PBE0-D3(BJ)//ωB97X-D3(BJ) gives the EI fragmentation Ni(CO)2(N2) + e⁻ → [CO]⁺ + Ni(CO)(N2) + 2e⁻ (gas phase) (remark: not checked against measurements) a thermochemical reaction threshold ΔE(0 K) of 15.34 eV.

B2GP-PLYP-D3(BJ)//ωB97X-D3(BJ) gives the gas-phase dissociative ionization e⁻ + PtF4 → PtF3⁺ + F + 2 e⁻ (remark: not checked against measurements; a ground state's spin is unsure) a thermochemical reaction threshold ΔE(0 K) of 14.53 eV.

r²SCAN-D4//ωB97X-D3(BJ) gives the EI fragmentation AgCl(CO) + e⁻ → [CO]⁺ + AgCl + 2e⁻ (gas phase) (remark: not checked against measurements) a thermochemical reaction threshold ΔE(0 K) of 15.23 eV.

r²SCAN-D4//ωB97X-D3(BJ) gives ion-pair production in the gas phase (e + Sb(OH)3 → Sb(OH)2⁺ + OH⁻ + e) (remark: not checked against measurements) a thermochemical reaction threshold ΔE(0 K) of 9.56 eV.

r²SCAN-D4//ωB97X-D3(BJ) gives the gas-phase ion-pair formation e⁻ + ZnMeF → ZnMe⁺ + F⁻ + e⁻ (remark: not checked against measurements) a thermochemical reaction threshold ΔE(0 K) of 9.65 eV.

ωB97M-V//ωB97X-D3(BJ) gives the gas-phase dissociative ionization e⁻ + IrCp(CO)(SMe2) → IrCp(CO) + Me2S⁺ + 2 e⁻ (remark: not checked against measurements; a ground state's spin is unsure) a thermochemical reaction threshold ΔE(0 K) of 10.67 eV.

PBE0-D3(BJ)//ωB97X-D3(BJ) predicts that the gas-phase dissociative ionization e⁻ + HfCp(OH)2 → HfCp(OH)⁺ + OH + 2 e⁻ (remark: not checked against measurements) has a thermochemical reaction threshold ΔE(0 K) of 11.39 eV.

CCSD(T)//ωB97X-D3(BJ) predicts that the gas-phase dissociative electron attachment e⁻ + MeCHO → CH2CHO⁻ + H (parent molecule: acetaldehyde) (remark: not checked against measurements) has a thermochemical reaction threshold ΔE(0 K) of 2.26 eV.

ωB97M-V//ωB97X-D3(BJ) predicts that the reaction Nb(SiH3)F4(g) + e⁻ → Nb(SiH3)F3⁺(g) + F⁻(g) + e⁻ (remark: not checked against measurements; a ground state's spin is unsure) has a thermochemical reaction threshold ΔE(0 K) of 9.73 eV.

B2GP-PLYP-D3(BJ)//ωB97X-D3(BJ) gives the gas-phase dissociative ionization e⁻ + AlH3(thf) → AlH3⁺ + THF + 2 e⁻ (thf: tetrahydrofuran) (remark: not checked against measurements) a thermochemical reaction threshold ΔE(0 K) of 11.39 eV.

B2GP-PLYP-D3(BJ)//ωB97X-D3(BJ) gives the EI fragmentation In(NH2)3 + e⁻ → [NH2]⁺ + In(NH2)2 + 2e⁻ (gas phase) (remark: not checked against measurements) a thermochemical reaction threshold ΔE(0 K) of 14.08 eV.

PBE0-D3(BJ)//ωB97X-D3(BJ) gives the gas-phase dissociative electron attachment e⁻ + PdH2 → PdH + H⁻ (remark: not checked against measurements; a species has a lower, rearranged form) a thermochemical reaction threshold ΔE(0 K) of 0.54 eV.

r²SCAN-D4//ωB97X-D3(BJ) predicts that the reaction SnF2(OH)2(g) + e⁻ → SnF(OH)2⁻(g) + F(g) (remark: not checked against measurements) has a thermochemical reaction threshold ΔE(0 K) of 1.44 eV.

B2GP-PLYP-D3(BJ)//ωB97X-D3(BJ) predicts that the dissociative (e,2e) reaction of gas-phase AlCl2(OSiH3) leading to neutral AlCl2 and structurally rearranged SiH3O⁺ (remark: not checked against measurements) has a thermochemical reaction threshold ΔE(0 K) of 11.86 eV.

PBE0-D3(BJ)//ωB97X-D3(BJ) predicts that the gas-phase dissociative electron attachment e⁻ + IrHCl3 → IrHCl2⁻ + Cl (remark: not checked against measurements) has a thermochemical reaction threshold ΔE(0 K) of -0.36 eV.

ωB97M-V//ωB97X-D3(BJ) predicts that the gas-phase dissociative ionization e⁻ + Si(iBu)Cl3 → SiCl3⁺ + iBu + 2 e⁻ (remark: not checked against measurements) has a thermochemical reaction threshold ΔE(0 K) of 11.72 eV.

ωB97M-V//ωB97X-D3(BJ) predicts that the gas-phase dissociative electron attachment e⁻ + Mg(SH) → Mg + SH⁻ (remark: not checked against measurements) has a thermochemical reaction threshold ΔE(0 K) of -0.44 eV.

B2GP-PLYP-D3(BJ)//ωB97X-D3(BJ) gives the gas-phase dissociative ionization e⁻ + AlCl(NMe2)2 → Al(NMe2)2⁺ + Cl + 2 e⁻ (remark: not checked against measurements) a thermochemical reaction threshold ΔE(0 K) of 11.42 eV.

B2GP-PLYP-D3(BJ)//ωB97X-D3(BJ) predicts that the gas-phase ion-pair formation e⁻ + MoCl4(OEt) → MoCl3(OEt)⁺ + Cl⁻ + e⁻ (remark: not checked against measurements) has a thermochemical reaction threshold ΔE(0 K) of 6.77 eV.

ωB97M-V//ωB97X-D3(BJ) gives the gas-phase dissociative electron attachment e⁻ + RhF3 → RhF2⁻ + F (remark: not checked against measurements) a thermochemical reaction threshold ΔE(0 K) of -0.11 eV.

CCSD(T)//ωB97X-D3(BJ) gives the ZrH3⁻ + SH channel of dissociative attachment to ZrH3(SH) in the gas phase (remark: not checked against measurements; a ground state's spin is unsure) a thermochemical reaction threshold ΔE(0 K) of 3.34 eV.

r²SCAN-D4//ωB97X-D3(BJ) gives the gas-phase dissociative electron attachment e⁻ + CoCp → Co⁻ + Cp (remark: not checked against measurements) a thermochemical reaction threshold ΔE(0 K) of 1.96 eV.

PBE0-D3(BJ)//ωB97X-D3(BJ) gives the gas-phase dissociative ionization e⁻ + GeH2MeCl → GeH2Cl + CH3⁺ + 2 e⁻ (remark: not checked against measurements) a thermochemical reaction threshold ΔE(0 K) of 13.29 eV.

r²SCAN-D4//ωB97X-D3(BJ) gives the C2F3 + I⁺ + 2e⁻ channel in the electron ionization of gas-phase C2F3I (parent molecule: trifluoroiodoethylene) a thermochemical reaction threshold ΔE(0 K) of 13.16 eV.